ZrVNiSi2 (I-4m2) / SevenNet-0 (machine-learned potential) / formation energy -0.67 eV per atom
In3Na5O4 (Pmm2), -0.5% uniaxial strain along [010] / GGA-PBE / energy relative to the unstrained cell 0.067 meV/atom / uniaxial stress, positive in tension -0.167 GPa